Calculated properties

ωB97M-V/C-PCM//B3LYP-D4 run on aqueous oxidation of the Si-Si bond of SiF3-SiH2CH3 (a cluster model of carbon-doped silicon) by H2O2, 3 further explicit waters, etchant at 1 mol/L, multistep oxidation (remark: this method missed its lab check) finished: Gibbs energy of the reactant complex relative to the separated reactants (25 °C) = 27.2 kJ/mol, Gibbs energy of the intermediate relative to the separated reactants (adduct, 25 °C) = 51.6 kJ/mol, Gibbs energy of the second transition state relative to the separated reactants (Si-O forms, Si-Si breaks, O-O breaks and H transfer, 25 °C) = 83.1 kJ/mol, Gibbs energy of the product complex relative to the separated reactants (25 °C) = -525.2 kJ/mol
ωB97M-V/C-PCM//B3LYP-D4 run on the aqueous cleavage of the Ge-O bond of Ge(GeH3)3-OGeH3 (a cluster model of germanium's native oxide) by HF2⁻, 3 further explicit waters, etchant at 1 mol/L, associative path (remark: this method missed its lab check) finished: Gibbs energy of the reactant complex relative to the separated reactants (25 °C) = 32.3 kJ/mol, Gibbs energy of the intermediate relative to the separated reactants (adduct, 25 °C) = 47.8 kJ/mol, Gibbs energy of the second transition state relative to the separated reactants (Ge-F forms, Ge-O breaks and H transfer, 25 °C) = 72.1 kJ/mol, Gibbs energy of the product complex relative to the separated reactants (25 °C) = 20.9 kJ/mol
DLPNO-CCSD(T)/CBS//B3LYP-D4 plus ωB97M-V/SMD solvation run on the aqueous oxidation of the Si-H bond of SiH2(OH)-H by HO2⁻, 3 further explicit waters, etchant at 1 mol/L, multistep oxidation (remark: this method missed its lab check) finished: Gibbs energy of the reactant complex relative to the separated reactants (25 °C) = -8.3 kJ/mol, Gibbs energy of the first transition state relative to the separated reactants (Si-O forms, 25 °C) = 23.3 kJ/mol, Gibbs energy of the intermediate relative to the separated reactants (adduct, 25 °C) = -5.5 kJ/mol, Gibbs energy of the second transition state relative to the separated reactants (H-O forms, Si-H breaks, O-O breaks and H transfer, 25 °C) = 43.0 kJ/mol, Gibbs energy of the product complex relative to the separated reactants (25 °C) = -454.6 kJ/mol
LC-ωPBE-D3(BJ)/SMD//B3LYP-D4 run on reaction of H3PO4 with WO2(OH)–OWO2OH (model compound for WO3) that cleaves the W–O linkage in aqueous solution, 6 further explicit waters, etchant at 1 mol/L, a path on which the metal first binds the new group (remark: this method missed its lab check; includes the metal's uptake of water; the metal may hold too few waters; forms with a further bridge, which can be much lower, were left out) finished: Gibbs energy of the reactant complex relative to the separated reactants (25 °C) = -58.8 kJ/mol, Gibbs energy of the first transition state relative to the separated reactants (W-O forms, 25 °C) = -34.8 kJ/mol, Gibbs energy of the intermediate relative to the separated reactants (with the bond whole and a new group other than water on the metal, 25 °C) = -66.2 kJ/mol, Gibbs energy of the product complex relative to the separated reactants (25 °C) = -55.6 kJ/mol
ωB97M-V/SMD//B3LYP-D4 run on hydrolysis of the Si–O bond in the SiO2 cluster model Si(OSiH3)(OH)2-OSiH3 by H2O in aqueous solution, 1 further explicit water, in pure water, associative path (remark: this method missed its lab check) finished: Gibbs energy of the reactant complex relative to the separated reactants (25 °C) = 13.3 kJ/mol, Gibbs energy of the first transition state relative to the separated reactants (Si-O forms and 2 H transfers, 25 °C) = 112.3 kJ/mol, Gibbs energy of the intermediate relative to the separated reactants (adduct, 25 °C) = 76.2 kJ/mol, Gibbs energy of the second transition state relative to the separated reactants (Si-O breaks, 25 °C) = 76.5 kJ/mol, Gibbs energy of the product complex relative to the separated reactants (25 °C) = 27.6 kJ/mol
PBE0-D3(BJ)/SMD//B3LYP-D4 run on F⁻-induced Si–N bond scission in the SiCN model cluster SiF3-N(CH3)SiH3 in water, 3 further explicit waters, etchant at 1 mol/L, associative path (remark: this method missed its lab check) finished: Gibbs energy of the reactant complex relative to the separated reactants (25 °C) = 38.4 kJ/mol, Gibbs energy of the first intermediate relative to the separated reactants (adduct, 25 °C) = -14.3 kJ/mol, Gibbs energy of the second transition state relative to the separated reactants (Si-O forms, 25 °C) = 21.9 kJ/mol, Gibbs energy of the second intermediate relative to the separated reactants (adduct, 25 °C) = 17.2 kJ/mol, Gibbs energy of the third transition state relative to the separated reactants (2 H transfers, 25 °C) = 19.1 kJ/mol, Gibbs energy of the third intermediate relative to the separated reactants (adduct, 25 °C) = -42.3 kJ/mol
PBE0-D3(BJ)/SMD//B3LYP-D4 run on Si–N bond cleavage in Si(NH2)(OH)2-N(SiH3)2 (a silicon nitride cluster model) by OH⁻ with N(CH3)4⁺ in aqueous solution, 3 further explicit waters, etchant at 1 mol/L, its parts already together, associative path (remark: this method missed its lab check) finished: Gibbs energy of the reactant complex relative to the separated reactants (25 °C) = -20.7 kJ/mol, Gibbs energy of the first transition state relative to the separated reactants (Si-O forms, 25 °C) = 44.8 kJ/mol, Gibbs energy of the first intermediate relative to the separated reactants (adduct, 25 °C) = 17.4 kJ/mol, Gibbs energy of the second transition state relative to the separated reactants (H transfer, 25 °C) = 32.2 kJ/mol, Gibbs energy of the second intermediate relative to the separated reactants (adduct, 25 °C) = 4.1 kJ/mol, Gibbs energy of the third intermediate relative to the separated reactants (adduct, 25 °C) = -6.0 kJ/mol
PBE0-D3(BJ)/SMD//B3LYP-D4 run on aqueous-phase scission of the silicon–oxygen bond in Si(OSiH3)F2-OSiH3 (a molecular model for SiO2) by the HF2⁻ ion, 6 further explicit waters, etchant at 1 mol/L, associative path (remark: this method missed its lab check) finished: Gibbs energy of the reactant complex relative to the separated reactants (25 °C) = 32.6 kJ/mol, Gibbs energy of the first transition state relative to the separated reactants (Si-F forms, 25 °C) = 36.0 kJ/mol, Gibbs energy of the first intermediate relative to the separated reactants (adduct, 25 °C) = 8.1 kJ/mol, Gibbs energy of the second transition state relative to the separated reactants (Si-F forms and H transfer, 25 °C) = 41.9 kJ/mol, Gibbs energy of the second intermediate relative to the separated reactants (adduct, 25 °C) = 13.1 kJ/mol, Gibbs energy of the third intermediate relative to the separated reactants (adduct, 25 °C) = 8.8 kJ/mol
ωB97M-V/C-PCM//B3LYP-D4 run on aqueous cleavage of the Si-H bond of SiH-H on an edge of a ten-atom cage cut from silicon and capped with H, as on a (100) face (a cluster model of silicon) by OH⁻ with N(CH3)4⁺, 3 further explicit waters, etchant at 1 mol/L, its parts already together, associative path (remark: this method missed its lab check) finished: Gibbs energy of the reactant complex relative to the separated reactants (25 °C) = 38.7 kJ/mol, Gibbs energy of the first transition state relative to the separated reactants (Si-O forms, 25 °C) = 37.3 kJ/mol, Gibbs energy of the first intermediate relative to the separated reactants (adduct, 25 °C) = 7.8 kJ/mol, Gibbs energy of the second transition state relative to the separated reactants (Si-H breaks, 25 °C) = 54.0 kJ/mol, Gibbs energy of the second intermediate relative to the separated reactants (with the bond broken and a new group on the center, 25 °C) = 39.0 kJ/mol, Gibbs energy of the product complex relative to the separated reactants (25 °C) = -60.2 kJ/mol
PBE0-D3(BJ)/SMD//B3LYP-D4 run on rupture of the Sc-N linkage in the Sc(OH)F(H2O)-NHSc(OH)2(H2O) cluster (a model of ScN) by H2O2 with its O-O bond intact, in water, 3 further explicit waters, etchant at 1 mol/L, a path on which the metal first binds the new group (remark: this method missed its lab check; includes the metal's uptake of water; the metal may hold too few waters; forms with a further bridge, which can be much lower, were left out) finished: Gibbs energy of the reactant complex relative to the separated reactants (25 °C) = -61.4 kJ/mol, Gibbs energy of the first transition state relative to the separated reactants (Sc-O forms and H transfer, 25 °C) = -27.9 kJ/mol, Gibbs energy of the intermediate relative to the separated reactants (with the bond whole and a new group other than water on the metal, 25 °C) = -75.1 kJ/mol, Gibbs energy of the second transition state relative to the separated reactants (Sc-N breaks and H transfer, 25 °C) = -33.3 kJ/mol, Gibbs energy of the product complex relative to the separated reactants (25 °C) = -133.4 kJ/mol
r2SCAN-D4/SMD//B3LYP-D4 run on H3O⁺-mediated Si–C bond hydrolysis in Si(OH)3–CH3 (low-k SiCOH cluster model) in aqueous solution, 1 further explicit water, etchant at 1 mol/L, dissociative path (remark: this method missed its lab check; with so few waters the separated reactants lie too high, so the etchant seems too reactive) finished: Gibbs energy of the reactant complex relative to the separated reactants (25 °C) = 15.8 kJ/mol, Gibbs energy of the first transition state relative to the separated reactants (Si-C breaks and H transfer, 25 °C) = 147.0 kJ/mol, Gibbs energy of the first intermediate relative to the separated reactants (with the bond broken and nothing in its place, 25 °C) = 123.4 kJ/mol, Gibbs energy of the second intermediate relative to the separated reactants (with the bond broken and nothing in its place, 25 °C) = 128.3 kJ/mol, Gibbs energy of the product complex relative to the separated reactants (25 °C) = -44.8 kJ/mol
PBE0-D3(BJ)/SMD//B3LYP-D4 run on two-HF pathway for Si–N cleavage of the silicon nitride model cluster Si(NH2)F2-NHSiH3 in water, 3 further explicit waters, etchant at 1 mol/L, its parts already together, associative path (remark: this method missed its lab check) finished: Gibbs energy of the reactant complex relative to the separated reactants (25 °C) = 26.6 kJ/mol, Gibbs energy of the first transition state relative to the separated reactants (Si-F forms, 25 °C) = 32.8 kJ/mol, Gibbs energy of the first intermediate relative to the separated reactants (adduct, 25 °C) = -34.7 kJ/mol, Gibbs energy of the second transition state relative to the separated reactants (Si-F forms and H transfer, 25 °C) = -10.6 kJ/mol, Gibbs energy of the second intermediate relative to the separated reactants (adduct, 25 °C) = -36.6 kJ/mol, Gibbs energy of the third intermediate relative to the separated reactants (adduct, 25 °C) = -103.9 kJ/mol
PBE0-D3(BJ)/SMD//B3LYP-D4 run on Si–N bond-breaking reaction between OH⁻ and a cluster mimicking silicon nitride (Si(NH2)2F-NHSiH3) under aqueous conditions, 6 further explicit waters, etchant at 1 mol/L, associative path (remark: this method missed its lab check) finished: Gibbs energy of the reactant complex relative to the separated reactants (25 °C) = 21.8 kJ/mol, Gibbs energy of the first transition state relative to the separated reactants (Si-O forms and H transfer, 25 °C) = 47.3 kJ/mol, Gibbs energy of the first intermediate relative to the separated reactants (adduct, 25 °C) = -14.0 kJ/mol, Gibbs energy of the second transition state relative to the separated reactants (H transfer, 25 °C) = 13.6 kJ/mol, Gibbs energy of the second intermediate relative to the separated reactants (adduct, 25 °C) = 15.1 kJ/mol, Gibbs energy of the product complex relative to the separated reactants (25 °C) = -47.2 kJ/mol
ωB97M-V/C-PCM//B3LYP-D4 run on aqueous reaction Ga(OH)2(H2O)-OSi(OH)3 + HF (Ga–O cleavage, Ga silicate cluster model), 3 further explicit waters, etchant at 1 mol/L, a path on which the metal first binds the new group (remark: this method missed its lab check; includes the metal's uptake of water; the metal may hold too few waters; forms with a further bridge, which can be much lower, were left out) finished: Gibbs energy of the reactant complex relative to the separated reactants (25 °C) = -10.0 kJ/mol, Gibbs energy of the first transition state relative to the separated reactants (Ga-F forms, 25 °C) = 18.1 kJ/mol, Gibbs energy of the first intermediate relative to the separated reactants (with the bond whole and a new group other than water on the metal, 25 °C) = -32.7 kJ/mol, Gibbs energy of the second transition state relative to the separated reactants (H transfer, 25 °C) = 5.4 kJ/mol, Gibbs energy of the second intermediate relative to the separated reactants (with the bond whole and a new group other than water on the metal, 25 °C) = -20.0 kJ/mol, Gibbs energy of the third transition state relative to the separated reactants (Ga-O breaks, 25 °C) = -5.1 kJ/mol
PBE0-D3(BJ)/SMD//B3LYP-D4 run on the aqueous oxidation of the Si-Si bond of Si(SiH3)2F-SiH3 (a cluster model of silicon) by ClO⁻, 3 further explicit waters, etchant at 1 mol/L, multistep oxidation (remark: this method missed its lab check) finished: Gibbs energy of the reactant complex relative to the separated reactants (25 °C) = 38.0 kJ/mol, Gibbs energy of the intermediate relative to the separated reactants (adduct, 25 °C) = 10.4 kJ/mol, Gibbs energy of the second transition state relative to the separated reactants (Si-O forms, Si-Si breaks and O-Cl breaks, 25 °C) = 30.7 kJ/mol, Gibbs energy of the product complex relative to the separated reactants (25 °C) = -457.3 kJ/mol
PBE0-D3(BJ)/SMD//B3LYP-D4 run on the aqueous cleavage of the Al-N bond of AlCl2(H2O)-NH2 (a cluster model of AlN) by HF, 3 further explicit waters, etchant at 1 mol/L, a path on which the metal first binds the new group (remark: this method missed its lab check; includes the metal's uptake of water; the metal may hold too few waters) finished: Gibbs energy of the reactant complex relative to the separated reactants (25 °C) = -11.6 kJ/mol, Gibbs energy of the first transition state relative to the separated reactants (Al-F forms, 25 °C) = 39.5 kJ/mol, Gibbs energy of the intermediate relative to the separated reactants (with the bond whole and a new group other than water on the metal, 25 °C) = -34.3 kJ/mol, Gibbs energy of the second transition state relative to the separated reactants (Al-N breaks and H transfer, 25 °C) = 20.4 kJ/mol, Gibbs energy of the product complex relative to the separated reactants (25 °C) = -44.4 kJ/mol
ωB97M-V/SMD//B3LYP-D4 run on reaction of HF with WO2(OH)–OWO2OH (model compound for WO3) that cleaves the W–O linkage in aqueous solution, 3 further explicit waters, etchant at 1 mol/L, a path on which the metal first binds the new group (remark: this method missed its lab check; includes the metal's uptake of water; the metal may hold too few waters; forms with a further bridge, which can be much lower, were left out) finished: Gibbs energy of the reactant complex relative to the separated reactants (25 °C) = -21.5 kJ/mol, Gibbs energy of the first intermediate relative to the separated reactants (with the bond whole and a new group other than water on the metal, 25 °C) = -63.6 kJ/mol, Gibbs energy of the second transition state relative to the separated reactants (H transfer, 25 °C) = -6.9 kJ/mol, Gibbs energy of the second intermediate relative to the separated reactants (with the bond whole and a new group other than water on the metal, 25 °C) = -41.7 kJ/mol, Gibbs energy of the third transition state relative to the separated reactants (W-O breaks, 25 °C) = -14.9 kJ/mol
ωB97M-V/C-PCM//B3LYP-D4 run on aqueous cleavage of the Ti-N bond of Ti(NH2)3-NHTi(NH2)3 (a cluster model of a nitrogen-rich nitride of Ti) by water, 3 further explicit waters, in pure water, hydrolysis (remark: this method missed its lab check; includes the metal's uptake of water; the metal may hold too few waters; forms with a further bridge, which can be much lower, were left out) finished: Gibbs energy of the reactant complex relative to the separated reactants (25 °C) = -342.3 kJ/mol, Gibbs energy of the transition state relative to the separated reactants (Ti-N breaks, 25 °C) = -309.8 kJ/mol